[WC] CsRbIn2Br4 in C2 (remark: doubtful: it includes the strain energy of another functional's geometry): excess enthalpy over a mechanical mixture of C2/c CsInBr2 and C2/c RbInBr2 = 4.073 meV per atom